Relaxed structures from a DFT study of these cases:
- a Si vacancy with added H near the interface of SiO2 on Si(001) (model 2)
- a Si vacancy near the interface of SiO2 on Si(001) (model 2)

They can include metastable forms and reference structures, such as a clean host or a free molecule. Learned potentials proposed many of the starting structures, and made any amorphous part.

A periodic cell (H6O84Si166), relaxed in r2SCAN:
256
Lattice="12.1738 0 0 0 12.1738 0 0.0833 -0.0539 29.9199" pbc="T T T"
H 12.105 8.161 0.07
Si 9.048 6.933 0.208
Si 7.012 10.735 0.563
Si 4.112 5.239 0.67
O 7.835 7.918 0.673
Si 0.917 0.399 0.846
O 8.587 5.555 0.925
H 3.506 1.216 1.13
Si 10.051 2.998 1.102
O 3.869 6.789 1.07
Si 11.143 7.738 1.104
Si 4.891 1.745 1.234
Si 0.019 4.085 1.226
O 2.026 11.408 1.164
Si 10.89 11.632 1.28
O 2.97 9.083 1.904
Si 7.303 8.822 1.958
Si 6.127 0.039 2.237
Si 8.718 4.576 2.239
Si 1.115 2.323 2.326
Si 4.723 3.745 2.382
Si 3.53 7.633 2.43
Si 9.902 1.14 2.503
Si 12.036 6.051 2.479
Si 10.973 9.638 2.483
Si 2.494 10.547 2.476
Si 5.574 7.979 3.529
Si 6.723 4.246 3.556
Si 9.015 9.167 3.646
Si 4.335 11.476 3.643
Si 7.913 0.641 3.665
Si 2.945 2.989 3.702
Si 1.782 6.658 3.718
Si 10.253 5.438 3.838
Si 11.626 1.796 3.904
Si 0.616 10.205 3.851
Si 6.112 6.1 4.919
Si 3.659 1.144 5.006
Si 7.283 2.45 5.027
Si 4.926 9.691 5.044
Si 2.371 4.82 5.072
Si 9.62 7.324 5.071
Si 8.476 10.969 5.052
Si 10.944 3.637 5.189
Si 1.207 8.409 5.189
Si 0.028 12.087 5.162
Si 4.272 5.451 6.332
Si 5.463 1.79 6.399
Si 7.836 6.673 6.435
Si 3.089 9.069 6.431
Si 6.689 10.327 6.444
Si 10.318 11.516 6.447
Si 1.876 0.541 6.453
Si 9.085 3.012 6.464
Si 0.598 4.249 6.512
Si 11.488 7.858 6.456
Si 4.856 3.632 7.749
Si 9.708 1.173 7.808
Si 1.229 2.38 7.805
Si 8.473 4.849 7.811
Si 3.66 7.241 7.773
Si 7.257 8.492 7.81
Si 10.929 9.691 7.815
Si 2.473 10.893 7.81
Si 6.066 12.133 7.798
Si 12.127 6.064 7.851
Si 0.62 10.292 9.148
Si 7.887 0.56 9.165
Si 11.562 1.763 9.155
Si 3.05 3.007 9.156
Si 6.65 4.228 9.171
Si 10.304 5.434 9.192
Si 1.824 6.676 9.159
Si 5.434 7.876 9.176
Si 9.098 9.075 9.156
Si 4.265 11.508 9.202
Si 3.66 1.175 10.539
Si 7.234 2.373 10.52
Si 10.932 3.586 10.518
Si 2.428 4.84 10.508
Si 6.046 6.068 10.54
Si 9.72 7.281 10.541
Si 8.511 10.899 10.514
Si 12.189 12.105 10.518
Si 1.23 8.492 10.554
Si 4.815 9.663 10.59
Si 9.078 2.945 11.838
Si 0.605 4.207 11.85
Si 1.845 0.526 11.889
Si 4.237 5.425 11.916
Si 7.88 6.699 11.879
Si 11.559 7.9 11.894
Si 6.673 10.33 11.865
Si 10.364 11.468 11.868
Si 5.431 1.817 11.964
Si 3.002 9.038 12.03
Si 8.428 4.797 13.133
Si 9.699 1.101 13.187
Si 1.298 2.393 13.178
Si 12.142 6.045 13.191
Si 7.326 8.569 13.244
Si 11.015 9.71 13.334
Si 6.027 12.107 13.264
Si 4.761 3.639 13.354
Si 3.58 7.136 13.393
Si 2.424 10.909 13.369
Si 11.587 1.768 14.387
Si 10.25 5.398 14.423
Si 7.876 0.494 14.575
Si 6.69 4.246 14.62
Si 5.508 7.903 14.573
Si 2.892 3.167 14.74
Si 9.158 9.167 14.675
Si 4.264 11.517 14.734
Si 1.668 6.494 14.766
Si 0.626 10.338 14.813
Si 11.112 3.625 15.686
Si 9.536 7.145 15.813
Si 3.692 1.296 15.924
Si 7.468 2.403 15.862
Si 6.538 6.257 15.902
Si 12.186 0.17 15.986
Si 1.18 8.382 16.116
Si 4.873 9.623 16.078
Si 8.565 10.995 16.127
Si 0.955 4.73 16.372
O 8.041 6.711 16.482
Si 9.47 2.638 17.129
Si 10.169 0.296 17.234
Si 5.602 1.941 17.189
Si 11.508 7.245 17.186
Si 1.804 1.042 17.283
O 0.051 5.801 17.351
Si 3.304 8.346 17.358
Si 6.763 10.029 17.454
Si 4.912 6.477 17.638
O 5.383 3.356 17.992
Si 1.529 3.279 18.134
H 2.065 0.068 18.369
O 5.936 0.871 18.374
O 9.098 3.409 18.559
Si 4.383 4.41 18.665
O 11.072 7.614 18.713
O 2.928 3.77 18.85
O 10.059 10.045 18.933
O 3.064 8.656 18.966
Si 6.062 11.585 19.034
O 5.965 7.013 19.184
Si 7.062 8.428 19.235
Si 10.589 11.54 19.322
O 0.421 3.378 19.354
O 8.593 7.986 19.603
Si 10.126 8.571 19.574
O 4.638 11.174 19.688
O 12.148 11.534 19.823
Si 8.962 3.188 20.156
O 4.907 4.793 20.168
O 7.163 11.624 20.233
O 8.04 1.9 20.463
Si 2.918 8.335 20.543
H 6.486 8.998 20.475
Si 5.307 6.276 20.639
O 9.741 12.059 20.613
O 2.436 12.08 20.745
O 10.422 2.914 20.769
Si 12.031 2.98 20.814
O 8.278 4.451 20.923
O 1.383 7.963 20.874
Si 0.849 0.006 21.039
Si 8.245 0.384 20.988
O 4.005 7.169 20.965
O 10.884 8.761 20.986
Si 3.74 11.17 21.026
O 0.454 1.548 21.243
O 3.297 9.654 21.378
Si 12.152 8.038 21.699
O 6.421 6.074 21.786
O 11.646 6.525 21.87
O 0.22 4.021 21.992
Si 7.39 4.804 22.239
O 4.619 11.684 22.269
H 8.059 0.292 22.439
O 0.605 11.36 22.392
O 6.565 3.486 22.711
Si 12.033 5.325 22.861
O 0.198 8.852 23.082
O 8.288 5.247 23.515
Si 12.232 10.4 23.549
O 4.972 1.607 23.695
O 1.157 5.787 23.687
Si 4.623 0.039 23.791
O 10.688 10.813 23.802
O 10.853 5.183 23.941
Si 6.103 2.685 24.054
O 3.164 11.967 24.443
Si 9.442 4.791 24.578
O 5.724 11.462 24.69
O 7.311 1.887 24.793
O 9.518 3.185 24.752
O 8.197 10.638 24.788
O 5.593 6.371 24.94
O 6.289 8.909 24.947
O 0.957 10.606 24.887
O 3.218 5.248 25.02
Si 9.708 11.118 25.049
O 5.469 3.769 25.054
Si 1.628 5.407 25.173
O 9.625 0.556 25.268
Si 6.72 10.408 25.377
Si 8.792 1.932 25.46
Si 4.727 5.117 25.497
Si 2.394 11.036 25.511
O 0.962 3.974 25.587
Si 6.03 7.62 25.87
O 3.293 9.739 25.878
O 9.207 5.507 26.02
O 1.232 6.618 26.181
O 10.304 10.195 26.232
O 2.92 2.5 26.519
O 7.369 7.263 26.703
O 0.456 1.562 26.83
Si 1.377 2.92 26.757
O 4.834 7.917 26.914
O 2.174 11.791 26.922
O 8.702 2.236 27.042
O 6.674 10.521 27.009
O 4.731 5.163 27.113
H 3.613 2.608 27.179
Si 8.275 6.039 27.244
Si 3.712 9.011 27.275
O 12 8.502 27.497
Si 1.072 7.428 27.58
Si 11.122 9.881 27.579
Si 0.902 0.242 27.696
O 7.303 4.82 27.719
O 2.408 8.297 27.906
O 12.015 11.209 27.856
O 5.442 2.912 28.08
O 1.148 3.705 28.134
Si 5.775 4.507 28.144
O 5.505 0.29 28.275
O 4.402 10.055 28.318
Si 5.823 10.86 28.379
O 9.264 0.15 28.504
O 9.133 6.587 28.512
Si 8.851 1.718 28.554
O 0.919 6.279 28.73
O 9.997 9.792 28.766
Si 5.852 1.671 29.059
O 1.254 0.75 29.196
O 7.444 1.815 29.337
Si 1.311 4.787 29.302
O 9.866 2.641 29.407
O 5.495 5.118 29.606
Si 9.377 11.092 29.596
O 2.882 4.72 29.753

A periodic cell (H6O84Si166), relaxed in r2SCAN:
256
Lattice="12.1738 0 0 0 12.1738 0 0.0833 -0.0539 29.9199" pbc="T T T"
H 12.109 8.181 0.073
Si 9.05 6.93 0.218
Si 7.019 10.737 0.56
Si 4.114 5.247 0.678
O 7.85 7.928 0.69
Si 0.929 0.403 0.843
O 8.584 5.564 0.953
Si 10.049 3.003 1.106
O 3.899 6.801 1.079
Si 11.15 7.745 1.104
H 3.519 1.22 1.165
Si 4.906 1.747 1.246
Si 0.016 4.087 1.228
O 2.042 11.417 1.165
Si 10.901 11.637 1.283
O 2.995 9.096 1.907
Si 7.318 8.838 1.97
Si 6.146 0.043 2.242
Si 1.129 2.331 2.319
Si 8.729 4.583 2.261
Si 4.74 3.754 2.387
Si 3.551 7.645 2.435
Si 9.917 1.147 2.508
Si 12.051 6.06 2.475
Si 10.989 9.646 2.487
Si 2.514 10.558 2.477
Si 5.593 7.992 3.54
Si 6.735 4.256 3.574
Si 4.352 11.488 3.648
Si 7.929 0.654 3.672
Si 2.957 3.001 3.701
Si 1.797 6.669 3.715
Si 9.035 9.191 3.66
Si 10.274 5.457 3.844
Si 0.636 10.215 3.849
Si 11.647 1.809 3.901
Si 6.133 6.116 4.934
Si 3.673 1.159 5.007
Si 7.298 2.459 5.042
Si 2.393 4.835 5.071
Si 9.644 7.347 5.078
Si 4.945 9.705 5.051
Si 8.507 10.999 5.07
Si 10.973 3.654 5.184
Si 1.227 8.421 5.186
Si 0.057 12.102 5.157
Si 4.288 5.471 6.34
Si 5.468 1.806 6.409
Si 7.864 6.695 6.444
Si 3.104 9.08 6.432
Si 6.712 10.35 6.444
Si 1.897 0.557 6.46
Si 9.118 3.031 6.46
Si 0.622 4.271 6.512
Si 11.512 7.884 6.463
Si 10.361 11.554 6.461
Si 9.77 1.222 7.824
Si 1.258 2.406 7.807
Si 4.872 3.655 7.76
Si 8.516 4.866 7.806
Si 3.675 7.26 7.781
Si 7.287 8.522 7.811
Si 10.958 9.722 7.823
Si 2.486 10.901 7.811
Si 6.072 12.146 7.801
Si 12.156 6.088 7.853
Si 7.925 0.579 9.117
Si 11.619 1.845 9.209
Si 3.058 3.038 9.172
Si 6.694 4.24 9.15
Si 10.34 5.464 9.199
Si 1.837 6.706 9.175
Si 5.461 7.902 9.166
Si 9.127 9.112 9.162
Si 0.64 10.321 9.17
Si 4.271 11.492 9.213
Si 3.677 1.181 10.514
Si 7.324 2.383 10.472
Si 2.449 4.883 10.539
Si 6.115 6.095 10.494
Si 9.748 7.308 10.533
Si 8.502 10.943 10.494
Si 0.028 12.147 10.531
Si 11.027 3.7 10.607
Si 1.226 8.514 10.583
Si 4.81 9.64 10.627
Si 9.143 2.986 11.829
Si 4.323 5.438 11.847
Si 10.33 11.546 11.848
Si 1.868 0.56 11.894
Si 5.528 1.743 11.856
Si 7.917 6.737 11.86
Si 11.539 7.963 11.925
Si 6.683 10.336 11.862
Si 0.674 4.441 12.038
Si 2.989 8.969 12.091
Si 4.976 3.6 13.146
Si 8.522 4.847 13.084
Si 9.72 1.157 13.211
Si 1.29 2.46 13.17
Si 7.343 8.584 13.234
Si 10.908 9.781 13.287
Si 6.037 12.1 13.272
Si 2.412 10.907 13.365
Si 0.046 6.393 13.529
Si 3.62 6.994 13.455
Si 11.619 1.791 14.444
Si 3.146 3.069 14.485
Si 6.775 4.281 14.521
Si 10.257 5.473 14.483
Si 5.52 7.92 14.529
Si 7.88 0.516 14.585
Si 9.119 9.167 14.724
Si 0.544 10.309 14.706
Si 4.249 11.507 14.746
Si 2.734 5.27 15.281
Si 0.973 8.092 15.536
Si 11.034 3.643 15.738
Si 7.45 2.459 15.815
Si 6.391 6.204 15.84
Si 9.376 7.108 15.91
Si 12.144 0.115 16.006
Si 3.703 1.31 15.969
Si 4.821 9.56 16.091
Si 8.481 10.998 16.158
O 7.868 6.654 16.521
Si 0.774 4.665 16.659
Si 4.258 6 16.932
Si 11.48 7.299 17.05
Si 3.125 8.108 17.08
Si 10.105 0.311 17.241
Si 5.634 1.986 17.179
Si 9.396 2.65 17.155
Si 1.785 0.953 17.292
O 12.211 5.894 17.494
Si 6.731 9.95 17.528
O 5.371 3.323 18.069
O 6.135 0.851 18.22
Si 1.489 3.114 18.299
H 2.152 12.082 18.277
O 11.412 8.15 18.43
O 9.072 3.429 18.587
Si 4.283 4.385 18.617
O 2.768 8.397 18.672
O 2.911 3.586 18.957
Si 6.076 11.62 19.007
O 9.909 10.203 19.096
O 8.909 7.853 19.317
Si 7.343 8.377 19.292
O 6.331 7.098 19.442
Si 10.513 11.68 19.385
O 0.37 3.2 19.49
Si 10.296 8.689 19.452
O 4.574 11.446 19.595
O 12.085 11.656 19.839
O 4.866 4.958 20.009
Si 8.875 3.262 20.19
Si 2.857 8.293 20.297
O 7.11 11.7 20.26
O 7.922 1.994 20.481
H 7.152 9.171 20.528
Si 5.381 6.381 20.562
O 2.364 0.079 20.749
O 9.69 0.084 20.661
O 4.067 7.316 20.789
O 10.319 2.995 20.857
O 8.187 4.53 20.935
O 1.419 7.83 20.871
O 11.015 8.754 20.887
O 3.127 9.741 20.936
Si 3.64 11.26 20.892
Si 8.158 0.489 21.019
Si 11.922 2.936 20.961
Si 0.784 0.036 21.102
O 0.264 1.506 21.487
Si 12.196 7.982 21.675
O 6.247 6.009 21.894
O 11.6 6.501 21.863
O 0.18 4.008 22.076
O 4.49 11.545 22.231
Si 7.294 4.812 22.274
O 0.64 11.243 22.366
H 7.967 0.385 22.468
O 6.567 3.427 22.728
Si 11.976 5.335 22.898
O 0.197 8.781 23.078
O 8.214 5.248 23.545
Si 12.233 10.328 23.544
O 4.979 1.512 23.609
O 1.097 5.817 23.716
Si 4.588 12.128 23.731
O 10.695 10.773 23.794
Si 6.061 2.618 24.041
O 10.788 5.197 23.965
O 3.15 11.94 24.448
Si 9.377 4.779 24.582
O 5.706 11.371 24.605
O 9.454 3.167 24.725
O 7.253 1.845 24.84
O 8.192 10.592 24.765
O 0.95 10.552 24.886
O 5.361 3.689 25.018
O 3.188 5.267 25.016
O 5.607 6.301 24.961
O 6.291 8.847 24.95
Si 9.698 11.093 25.028
O 9.593 0.532 25.236
Si 1.6 5.42 25.184
Si 6.709 10.359 25.341
Si 8.757 1.907 25.45
Si 4.693 5.067 25.484
Si 2.38 11.008 25.511
O 0.938 3.984 25.601
Si 6.016 7.567 25.879
O 3.287 9.721 25.89
O 9.173 5.473 26.04
O 1.216 6.625 26.201
O 10.291 10.195 26.233
O 2.902 2.49 26.495
O 7.342 7.236 26.744
O 0.44 1.568 26.84
Si 1.367 2.922 26.757
O 4.803 7.872 26.904
O 2.15 11.778 26.912
O 8.717 2.219 27.035
O 6.652 10.52 26.973
H 3.603 2.582 27.15
O 4.701 5.108 27.102
Si 8.252 6.008 27.266
Si 3.705 8.984 27.28
O 11.99 8.508 27.51
Si 1.058 7.432 27.597
Si 11.109 9.885 27.58
Si 0.89 0.241 27.693
O 7.282 4.784 27.732
O 2.397 8.294 27.929
O 11.996 11.216 27.863
O 5.417 2.883 28.086
O 1.172 3.704 28.142
Si 5.75 4.477 28.14
O 5.491 0.267 28.284
O 4.414 10.019 28.321
Si 5.825 10.84 28.361
O 9.275 0.153 28.515
O 9.119 6.559 28.529
Si 8.851 1.716 28.551
O 0.899 6.279 28.744
O 9.989 9.791 28.773
Si 5.845 1.649 29.062
O 1.259 0.745 29.192
O 7.437 1.8 29.325
Si 1.305 4.79 29.309
O 9.85 2.651 29.413
O 5.479 5.108 29.596
Si 9.382 11.094 29.604
O 2.868 4.74 29.787

A periodic cell (H6O84Si166), relaxed in r2SCAN:
256
Lattice="12.1738 0 0 0 12.1738 0 0.0833 -0.0539 29.9199" pbc="T T T"
H 12.134 8.218 0.077
Si 9.061 6.951 0.181
Si 7.008 10.752 0.56
Si 4.11 5.277 0.681
O 7.855 7.934 0.676
Si 0.926 0.42 0.832
O 8.62 5.573 0.91
Si 10.049 3.023 1.115
O 3.895 6.83 1.084
Si 11.158 7.772 1.088
H 3.513 1.253 1.169
Si 4.902 1.776 1.246
Si 0.014 4.108 1.243
O 2.039 11.441 1.168
Si 10.9 11.656 1.28
O 2.991 9.128 1.913
Si 7.321 8.849 1.953
Si 6.142 0.069 2.237
Si 8.734 4.622 2.244
Si 1.131 2.351 2.316
Si 4.738 3.785 2.384
Si 3.549 7.678 2.439
Si 9.918 1.166 2.506
Si 12.054 6.094 2.473
Si 10.993 9.667 2.484
Si 2.51 10.59 2.483
Si 5.591 8.033 3.537
Si 6.738 4.311 3.55
Si 9.031 9.215 3.643
Si 4.348 11.528 3.646
Si 7.925 0.686 3.659
Si 2.955 3.038 3.698
Si 1.795 6.709 3.723
Si 10.272 5.496 3.835
Si 11.645 1.837 3.898
Si 0.631 10.249 3.858
Si 6.135 6.162 4.924
Si 3.677 1.202 5.003
Si 7.311 2.514 5.005
Si 4.941 9.751 5.049
Si 8.492 11.024 5.047
Si 2.395 4.874 5.071
Si 9.647 7.385 5.072
Si 10.973 3.691 5.172
Si 1.232 8.462 5.202
Si 0.043 12.137 5.165
Si 4.296 5.522 6.333
Si 1.894 0.601 6.449
Si 5.49 1.877 6.372
Si 9.114 3.073 6.443
Si 7.864 6.744 6.434
Si 3.113 9.134 6.449
Si 6.704 10.403 6.44
Si 10.327 11.582 6.448
Si 0.618 4.31 6.504
Si 11.507 7.93 6.468
Si 4.89 3.708 7.743
Si 6.099 0.067 7.768
Si 9.727 1.248 7.806
Si 1.252 2.443 7.798
Si 8.509 4.91 7.788
Si 12.152 6.127 7.845
Si 3.703 7.309 7.788
Si 7.29 8.575 7.801
Si 10.944 9.772 7.825
Si 2.49 10.968 7.821
Si 11.585 1.833 9.15
Si 3.073 3.093 9.139
Si 1.845 6.757 9.148
Si 7.9 0.656 9.167
Si 6.699 4.295 9.156
Si 10.324 5.501 9.179
Si 5.497 7.948 9.186
Si 9.108 9.177 9.168
Si 0.625 10.389 9.168
Si 4.304 11.638 9.162
Si 3.67 1.279 10.537
Si 7.252 2.46 10.543
Si 10.949 3.65 10.504
Si 2.456 4.924 10.49
Si 6.152 6.126 10.541
Si 9.723 7.355 10.511
Si 1.238 8.572 10.539
Si 4.906 9.815 10.51
Si 8.539 11.021 10.531
Si 12.197 0.033 10.562
Si 0.613 4.311 11.824
Si 4.298 5.529 11.846
Si 1.862 0.669 11.921
Si 9.119 2.997 11.851
Si 7.977 6.73 11.945
Si 11.533 7.975 11.863
Si 3.074 9.257 11.866
Si 6.721 10.428 11.883
Si 10.365 11.589 11.932
Si 5.428 1.901 11.977
Si 3.774 7.416 13.122
Si 1.233 2.534 13.222
Si 8.597 4.805 13.22
Si 12.122 6.128 13.16
Si 7.419 8.648 13.245
Si 6.029 0.023 13.292
Si 9.702 1.219 13.298
Si 4.809 3.781 13.344
Si 10.993 9.765 13.317
Si 2.45 11.02 13.331
Si 1.816 6.965 14.264
Si 11.59 1.903 14.549
Si 5.581 8.037 14.524
Si 6.761 4.29 14.598
Si 10.43 5.309 14.633
Si 7.843 0.56 14.658
Si 2.904 3.283 14.722
Si 9.211 9.158 14.739
Si 0.612 10.435 14.71
Si 4.253 11.595 14.751
Si 6.447 6.274 15.811
Si 2.248 5.419 15.86
Si 9.556 7.073 15.871
Si 1.273 8.543 15.927
Si 12.125 0.143 15.967
Si 3.6 1.368 15.97
Si 7.36 2.463 15.967
Si 4.908 9.67 16.108
Si 11.258 3.562 16.183
Si 8.505 10.974 16.153
O 7.976 6.683 16.435
O 0.859 5.787 16.865
Si 4.244 6.199 16.95
Si 11.9 7.069 16.957
Si 10.111 0.231 17.224
Si 9.383 2.554 17.23
Si 1.696 0.989 17.29
Si 5.458 1.996 17.289
Si 3.279 8.364 17.281
Si 6.788 9.955 17.546
Si 1.004 3.163 18.027
O 4.982 3.3 18.142
H 2.054 0.056 18.381
O 5.926 0.862 18.362
O 2.415 3.964 18.411
Si 3.969 4.518 18.502
O 11.551 7.339 18.544
O 10.513 9.827 18.588
O 9.069 3.24 18.703
O 2.975 8.637 18.88
Si 5.994 11.563 19.035
O 8.968 7.781 19.178
Si 10.653 11.342 19.199
Si 7.385 8.254 19.266
Si 10.492 8.352 19.259
O 0.147 3.277 19.412
O 6.352 6.97 19.442
O 4.514 11.222 19.615
O 12.155 11.55 19.809
O 4.485 5.017 19.967
Si 8.884 3.044 20.293
O 6.979 11.562 20.32
O 9.62 11.613 20.43
Si 5.309 6.301 20.536
Si 2.943 8.353 20.478
H 7.256 9.011 20.53
O 8.114 1.665 20.582
O 11.067 8.64 20.738
O 2.388 0.035 20.776
Si 11.909 2.937 20.941
O 8.082 4.287 20.942
O 4.173 7.392 20.92
O 1.488 7.793 20.908
Si 8.25 0.109 20.993
O 10.308 2.936 21.031
Si 3.658 11.229 20.982
Si 0.799 0 21.069
O 0.316 1.501 21.348
O 3.12 9.741 21.275
Si 12.218 7.938 21.632
O 6.159 5.799 21.829
O 11.626 6.46 21.845
O 0.245 3.987 22.047
O 4.572 11.679 22.228
Si 7.224 4.651 22.272
O 0.576 11.292 22.384
H 8.214 12.118 22.446
O 6.512 3.283 22.776
Si 11.978 5.293 22.883
O 0.138 8.788 23.008
O 8.153 5.167 23.507
Si 12.184 10.319 23.52
O 1.059 5.799 23.747
Si 4.55 -0.044 23.776
O 4.854 1.532 23.809
O 10.646 10.749 23.794
O 10.743 5.129 23.892
Si 6.021 2.574 24.145
O 3.088 11.831 24.391
Si 9.337 4.733 24.541
O 5.666 11.376 24.65
O 9.408 3.124 24.708
O 8.16 10.588 24.787
O 7.217 1.779 24.913
O 0.896 10.484 24.876
O 3.17 5.213 25.019
O 5.548 6.334 24.968
O 6.248 8.862 24.962
Si 9.671 11.07 25.042
O 5.419 3.726 25.091
Si 1.586 5.406 25.206
O 9.583 0.508 25.269
Si 6.679 10.364 25.367
Si 8.739 1.877 25.476
Si 4.676 5.081 25.508
Si 2.326 10.942 25.494
O 0.909 3.984 25.638
Si 5.991 7.583 25.893
O 3.237 9.669 25.907
O 9.145 5.457 25.992
O 1.238 6.628 26.215
O 10.268 10.164 26.238
O 2.881 2.459 26.518
O 7.342 7.241 26.712
O 0.418 1.563 26.843
Si 1.351 2.912 26.78
O 2.111 11.754 26.874
O 8.734 2.235 27.05
O 4.813 7.891 26.958
O 6.636 10.519 26.999
H 3.592 2.613 27.149
O 4.674 5.139 27.126
Si 8.25 6.012 27.233
Si 3.687 8.982 27.313
O 11.985 8.505 27.516
Si 1.052 7.429 27.613
Si 11.094 9.876 27.585
Si 0.874 0.23 27.681
O 7.27 4.805 27.724
O 11.972 11.213 27.859
O 2.39 8.28 27.976
O 5.412 2.908 28.091
Si 5.741 4.503 28.147
O 1.174 3.684 28.173
O 5.481 0.288 28.289
O 4.379 10.052 28.329
Si 5.8 10.858 28.376
O 9.269 0.163 28.523
O 9.124 6.575 28.489
Si 8.852 1.728 28.564
O 0.866 6.268 28.746
O 9.977 9.792 28.782
Si 5.839 1.671 29.062
O 1.263 0.733 29.175
O 7.432 1.818 29.327
Si 1.298 4.791 29.321
O 9.851 2.663 29.425
O 5.48 5.134 29.605
Si 9.373 11.102 29.608
O 2.865 4.772 29.786
